| formula | case | theory | remark | oxygen-17 quadrupolar coupling C_Q [MHz] | quadrupole asymmetry parameter η |
|---|---|---|---|---|---|
| a-InGaZnO4 cooled at a rate of 270 × 10¹² K/s | O atom (bonded to 2 In, 1 Ga and 1 Zn; 3.00 Å from the defect) at interstitial H (charge +1; as a hydroxyl; nearest metals Zn at 2.6 Å, Ga at 2.7 Å, In at 2.7 Å, Zn at 2.7 Å and Zn at 2.8 Å) | DFT (r2SCAN) | such values missed their lab check; a learned potential made the glass | -2.56 | 0.63 |